Sc5N4 (scandium nitride) in #166
functional: r2SCAN meta-GGA
density: 4.01 g/cm³
energy above competing phases: 16 meV/atom
cohesive energy: 6.30 eV/atom
states at Fermi level: 0.28 per eV per atom

TbCoO3 in Pnma
functional: r²SCAN+rVV10
formation energy: -2.70 eV/atom